DFT results

non-crystalline In-Ga oxide of metal composition In:Ga = 1:2, O atom (bonded to 3 In and 1 Ga; 3.73 Å from the defect) at an O vacancy (charge +2; the missing O was bonded to 2 In and 2 Ga; nearest metals In at 2.0 Å, Ga at 2.3 Å, Ga at 2.4 Å, In at 2.5 Å and In at 3.5 Å) by LAK on r2SCAN geometries (remark: such values missed their lab check; a learned potential made the glass; the sign means little, as η is near 1) → quadrupole coupling C_Q of ¹⁷O -1.91 MHz
In-Ga-Zn oxide (amorphous, 3:2:1 metal atomic ratio), O atom (bonded to 2 Ga and 1 Zn; 3.29 Å from the defect) at an O vacancy holding one H (charge -1; as H on metal; the missing O was bonded to 2 In, 1 Ga and 1 Zn; nearest metals Ga at 1.9 Å, Zn at 2.1 Å, In at 2.2 Å, In at 2.4 Å and In at 3.6 Å) by r²SCAN (remark: such values missed their lab check; a learned potential made the glass; it may ionize in a larger cell; metals trap two of the electrons, and in HSE06 such forms are almost never as stable as charge +1) → quadrupole coupling C_Q of ¹⁷O 5.58 MHz, field-gradient asymmetry η 0.12
In-Ga-Zn oxide (amorphous, 1:4:1 metal atomic ratio), O atom (bonded to 3 Ga; 3.75 Å from the defect) at an O vacancy holding two H (charge +2; as one H on metal and a hydroxyl; the missing O was bonded to 2 Ga and 1 Zn; nearest metals Ga at 1.9 Å, Ga at 2.2 Å, Zn at 2.6 Å, Ga at 3.0 Å and Ga at 3.6 Å) by HSE06 on r2SCAN geometries (remark: such values missed their lab check; a learned potential made the glass) → quadrupole coupling C_Q of ¹⁷O 6.52 MHz
non-crystalline In-Zn oxide of metal composition In:Zn = 1:2, O atom (bonded to 1 In and 3 Zn; 2.79 Å from the defect) at an O vacancy (charge +2; the missing O was bonded to 1 In and 3 Zn; nearest metals Zn at 1.6 Å, Zn at 2.2 Å, Zn at 2.2 Å, In at 3.2 Å and In at 3.3 Å) by HSE06 on r2SCAN geometries (remark: such values missed their lab check; a learned potential made the glass; includes a lasting rearrangement of the glass) → quadrupole coupling C_Q of ¹⁷O -2.58 MHz
amorphous Ga-Zn oxide (Ga:Zn = 2:1), O atom (bonded to 3 Ga at 1.91 to 1.93 Å), defect-free, quenched sample 8 by r2SCAN with semicore states (remark: such values missed their lab check; a learned potential made the glass) → quadrupole coupling C_Q of ¹⁷O 6.28 MHz
non-crystalline Ga-Zn oxide of metal composition Ga:Zn = 1:5, O atom (bonded to 1 Ga and 3 Zn; 3.76 Å from the defect) at interstitial H (charge -1; as a hydroxyl; nearest metals Zn at 2.4 Å, Zn at 2.4 Å, Zn at 2.5 Å, Ga at 2.6 Å and Zn at 2.8 Å) by HSE06 on r2SCAN geometries (remark: such values missed their lab check; a learned potential made the glass; metals trap two of the electrons, and in HSE06 such forms are almost never as stable as charge +1; the sign means little, as η is near 1) → quadrupole coupling C_Q of ¹⁷O -3.18 MHz
non-crystalline In-Zn oxide of metal composition In:Zn = 2:1, O atom (bonded to 4 In at 2.09 to 2.27 Å), defect-free, quenched sample 4 by r2SCAN with semicore states (remark: such values missed their lab check; a learned potential made the glass) → quadrupole coupling C_Q of ¹⁷O -2.54 MHz
non-crystalline Ga-Zn oxide of metal composition Ga:Zn = 5:1, O atom (bonded to 2 Ga and 1 Zn; 3.49 Å from the defect) at an O vacancy (charge 0; the missing O was bonded to 3 Ga; nearest metals Ga at 1.5 Å, Ga at 1.6 Å, Ga at 2.3 Å, Ga at 3.4 Å and Ga at 3.4 Å) by LAK on r2SCAN geometries (remark: such values missed their lab check; a learned potential made the glass) → quadrupole coupling C_Q of ¹⁷O 3.77 MHz
In-Ga-Zn oxide (amorphous, 1:1:4 metal atomic ratio), O atom (bonded to 1 In, 1 Ga and 1 Zn; 2.65 Å from the defect) at interstitial H (charge +1; as a hydroxyl; nearest metals Zn at 2.3 Å, Ga at 2.6 Å, Ga at 2.7 Å, In at 2.9 Å and Zn at 2.9 Å) by r²SCAN (remark: such values missed their lab check; a learned potential made the glass) → quadrupole coupling C_Q of ¹⁷O 4.61 MHz, field-gradient asymmetry η 0.43
non-crystalline In-Zn oxide of metal composition In:Zn = 5:1, O atom (bonded to 3 In and 1 Zn at 2.04 to 2.36 Å), defect-free, quenched sample 4 by r2SCAN with semicore states (remark: such values missed their lab check; a learned potential made the glass) → quadrupole coupling C_Q of ¹⁷O 1.97 MHz
non-crystalline In-Ga oxide of metal composition In:Ga = 2:1, O atom (bonded to 3 In and 1 Ga; 3.65 Å from the defect) at an O vacancy holding one H (charge +1; as H on metal; the missing O was bonded to 4 In; nearest metals In at 2.0 Å, In at 2.3 Å, In at 2.4 Å, In at 2.5 Å and In at 3.3 Å) by r²SCAN (remark: such values missed their lab check; a learned potential made the glass; includes a lasting rearrangement of the glass) → quadrupole coupling C_Q of ¹⁷O -2.51 MHz, field-gradient asymmetry η 0.35
a-InGaZnO4 obtained at a quenching rate of 3 K ps⁻¹, O atom (bonded to 2 In and 2 Zn; to 2 In and 1 Zn without the defect; 2.98 Å from the defect) at an O vacancy with one H 3.7 Å away (charge -1; as H on metal; the missing O was bonded to 1 In, 1 Ga and 2 Zn; the metals nearest to the vacant site are Ga at 1.2 Å, Ga at 1.7 Å, Ga at 2.8 Å, Zn at 3.0 Å and In at 3.3 Å) by HSE06 on r2SCAN geometries (remark: such values missed their lab check; a learned potential made the glass; it may ionize in a larger cell; metals trap two of the electrons, and in HSE06 such forms are almost never as stable as charge +1) → quadrupole coupling C_Q of ¹⁷O 2.88 MHz
non-crystalline Ga-Zn oxide of metal composition Ga:Zn = 1:1, O atom (bonded to 2 Ga and 2 Zn; 3.12 Å from the defect) at an O vacancy with one H 4.0 Å away (charge -1; as H on metal; the missing O was bonded to 2 Ga and 2 Zn; the metals nearest to the vacant site are Ga at 1.3 Å, Zn at 1.8 Å, Zn at 2.1 Å, Zn at 3.2 Å and Zn at 3.4 Å) by LAK on r2SCAN geometries (remark: such values missed their lab check; a learned potential made the glass; metals trap two of the electrons) → quadrupole coupling C_Q of ¹⁷O -1.83 MHz
non-crystalline Ga-Zn oxide of metal composition Ga:Zn = 1:2, O atom (bonded to 1 Ga and 3 Zn; 2.43 Å from the defect) at an O vacancy holding one H (charge -1; as H on metal; the missing O was bonded to 1 Ga and 3 Zn; nearest metals Zn at 1.8 Å, Zn at 1.9 Å, Ga at 2.3 Å, Zn at 2.4 Å and Zn at 3.3 Å) by r²SCAN (remark: such values missed their lab check; a learned potential made the glass; metals trap two of the electrons, and in HSE06 such forms are almost never as stable as charge +1; includes a lasting rearrangement of the glass) → quadrupole coupling C_Q of ¹⁷O -2.93 MHz, field-gradient asymmetry η 0.06
In-Ga-Zn oxide (amorphous, 2:1:1 metal atomic ratio), O atom (bonded to 4 In; 3.34 Å from the defect) at an O vacancy holding one H (charge -1; as H on metal; the missing O was bonded to 1 In, 1 Ga and 1 Zn; nearest metals Zn at 1.5 Å, Ga at 1.8 Å, In at 2.0 Å, Ga at 2.7 Å and Zn at 3.5 Å) by r²SCAN (remark: such values missed their lab check; a learned potential made the glass; the structure isn't a minimum in HSE06; it may ionize in a larger cell; metals trap two of the electrons, and in HSE06 such forms are almost never as stable as charge +1) → quadrupole coupling C_Q of ¹⁷O -1.06 MHz, field-gradient asymmetry η 0.29
non-crystalline In-Ga oxide of metal composition In:Ga = 1:5, O atom (bonded to 3 Ga; 3.30 Å from the defect) at an O vacancy holding one H (charge +1; as H on metal; the missing O was bonded to 1 In and 2 Ga; nearest metals Ga at 2.0 Å, In at 2.1 Å, Ga at 3.0 Å, Ga at 3.1 Å and Ga at 3.6 Å) by HSE06 on r2SCAN geometries (remark: such values missed their lab check; a learned potential made the glass) → quadrupole coupling C_Q of ¹⁷O 6.15 MHz